Computed values

rVV10 run on marcasite-type cobalt pernitride finished: magnetic moment = 0.2 μB/atom
DFT-LDA run on NiCo3 in R-3m, rhombohedral finished: magnetic moment = 1.3 μB/atom
r2SCAN meta-GGA run on Co2Ru3 in I4/mmm, tetragonal (remark: doubtful: it relaxed to a cell whose proportions differ from the given one's by over 8%) finished: magnetic moment = 1.0 μB/atom
DFT-LDA run on Pt2Co2Ir in P4/n, tetragonal finished: magnetic moment = 0.7 μB/atom
DFT (PBEsol) run on BiPu4N3 in Pm-3m, cubic finished: magnetic moment = 2.5 μB/atom
BEEF-vdW run on Ga2Cu2Dy in I4/mmm, tetragonal, using the DyCu2Si2 cell parameters finished: magnetic moment = 1.0 μB/atom
r2SCAN meta-GGA run on Cu6CoNi in P-6m2 finished: magnetic moment = 0.2 μB/atom
r2SCAN meta-GGA run on Co10RhPd5 in C222, orthorhombic (remark: doubtful) finished: magnetic moment = 1.4 μB/atom
DFT-LDA run on GaCo4 in I4/m, tetragonal, ferromagnetic finished: magnetic moment = 1.0 μB/atom
r2SCAN meta-GGA run on MnBeO2 in I-42d, tetragonal, using the BeCdO2 cell parameters finished: magnetic moment = 1.2 μB/atom
vdW-DF-cx run on Al4Cu3Co in P4/mmm, tetragonal finished: magnetic moment = 0.0 μB/atom
MS-PBEl run on Ru2SrBaO6 in Imm2, orthorhombic, +1.5% strain applied along the [001] axis finished: magnetic moment = 0.4 μB/atom
WC run on PdFe3 in Immm, orthorhombic finished: magnetic moment = 2.1 μB/atom
vdW-DF-C09 run on OsS2Cl12 in C2/m, monoclinic finished: magnetic moment = 0.1 μB/atom
N12 run on Ni2CoFe4 in Fmm2, orthorhombic, biaxially strained by +3% in the (001) plane finished: magnetic moment = 1.8 μB/atom
r2SCAN meta-GGA run on CoFeIr8 in Cmmm, orthorhombic finished: magnetic moment = 0.5 μB/atom